Computed values

Nb2Mo5 (space group C2/m), -3% biaxial strain in the (001) plane
functional: hybrid DFT (HSE06)
calculated VBM–CBM gap: 0.00 eV

tetragonal MgCd4S4Te (space group I-4m2)
functional: DFT-PBEsol
average volume per atom: 26.0 Å³/atom

triclinic VMo3Au2 intermetallic (space group P1)
functional: hybrid DFT (HSE06)
calculated VBM–CBM gap: 0.00 eV

rhombohedral calcium selenide (CaSe) (space group R-3m)
functional: rev-vdW-DF2
average volume per atom: 37.5 Å³/atom

Na3RhO4 (space group I4/mmm)
functional: AM05
remark: doubtful: it includes the strain energy of another functional's geometry
heat of formation: -1.08 eV atom⁻¹

cubic SrIn intermetallic (space group Pm-3m)
functional: DFT (LDA)
N(E) within ~0.2 eV of E_F: 0.603 states/eV per atom
Fermi velocity averaged over the Fermi surface: 7.246 10⁵ m/s

YScTi2V2Ir4 (space group C222)
functional: HISS
calculated VBM–CBM gap: 0.00 eV

orthorhombic HgCd2SSe2 (space group Imm2)
functional: DFT (r2SCAN)
directional harmonic mean hole mass ⟨1/m_h*⟩⁻¹: 0.187 m0
isotropic shear modulus μ (Hill approximation): 14.99 GPa
isotropic Young's modulus in the Voigt–Reuss–Hill (VRH) scheme: 41.15 GPa
Poisson's ratio ν_H in the Hill approximation: 0.372
isotropic aggregate V_P: 3.474 km/s